- TiK₂Br₄I₂(001) slab (space group C2/m, monoclinic), 6.2 Å film: rev-vdW-DF2 calculated energy gap 1.2 eV
- PdCr₂Te₆ (space group P-31m, trigonal), two-dimensional structure, 1 layer: vdW-DF-C09 calculated energy gap 0.0 eV